Calculations on Y substituting for Sr in cubic SrF2 (space group Fm-3m) (1 in 8) with r2SCAN (remark: doubtful) yield a net μ_spin per cell of 0.111 Bohr magnetons and a maximum site-projected spin moment of 0.003 Bohr magnetons.

With PBEsol, we obtain for a Pb_{Ga} center in rhombohedral ordered Ga0.5Al1.5O3 (space group R3) (1-in-4 replacement) a net μ_spin per cell of 0.933 Bohr magnetons and a maximum site-projected spin moment of 0.224 Bohr magnetons.

With PBEsol, we obtain for a Vac_{Zn}^0 center (next to 4 Te) in monoclinic ordered ZnS0.2Se0.4Te0.4 (space group Cm) (periodic cell with 30 atoms) (remark: doubtful) a net μ_spin per cell of 0.221 Bohr magnetons and a maximum site-projected spin moment of 0.029 Bohr magnetons.

With PBE, we obtain for a Si_{Ga} center (site 2 of 5) in trigonal Ga5AlN6 (space group P3m1) (with 20% silicon) (remark: doubtful) a net μ_spin per cell of 0.314 Bohr magnetons and a maximum site-projected spin moment of 0.157 Bohr magnetons.

With PBEsol, we obtain for a N_{O} center (next to 3 Cd and 1 Sn) in monoclinic cadmium metastannate (space group C2/m) (with 5.56% nitrogen) a net μ_spin per cell of 1 Bohr magnetons.

With vdW-DF, we obtain for a neutral N vacancy (next to 1 Si) in ZnSiN2 (space group R3m) (28-atom cell) (remark: doubtful) a net μ_spin per cell of 1 Bohr magnetons.

With PBEsol, we obtain for N substituting for O in cubic SrTiO3 (space group Pm-3m) (1 in 24) a net μ_spin per cell of 1 Bohr magnetons and a maximum site-projected spin moment of 0.437 Bohr magnetons.

With PBEsol, we obtain for a Sc_{Ca} center in rhombohedral CaPdF6 (space group R-3) (1-in-4 replacement) a net μ_spin per cell of 1 Bohr magnetons and a maximum site-projected spin moment of 0.210 Bohr magnetons.

Calculations on an O_{N} center (site 4 of 4) in alpha-trisilicon tetranitride (1-in-16 replacement) with PBEsol (remark: doubtful) yield a net μ_spin per cell of 0.249 Bohr magnetons and a maximum site-projected spin moment of 0.009 Bohr magnetons.

Calculations on a neutral V vacancy in Li2ZnVO4 (space group P-6m2) (32-atom cell) with PBE yield a net μ_spin per cell of 0.151 Bohr magnetons and a maximum site-projected spin moment of 0.043 Bohr magnetons.

With TPSS, we obtain for Bi substituting for S in marcasite FeS2 (space group Pnnm) (under +2% of biaxial strain in the (001) plane, 1 in 16) (remark: doubtful: the moment doesn't fit the electron count, so bands are partly filled on this k-mesh) a net μ_spin per cell of 0.848 Bohr magnetons and a maximum site-projected spin moment of 0.238 Bohr magnetons.

Calculations on a C_{N} center (next to 2 Ge and 2 Si) in rhombohedral ordered Ge1.5Si1.5N4 (space group R-3m) (with 12.5% carbon) with PBEsol (remark: doubtful: the moment doesn't fit the electron count, so bands are partly filled on this k-mesh) yield a net μ_spin per cell of 0.805 Bohr magnetons and a maximum site-projected spin moment of 0.261 Bohr magnetons.